Calculated properties

1. CuNpO4 (P21/c): r2SCAN+U magnetization M 0.00 μB per atom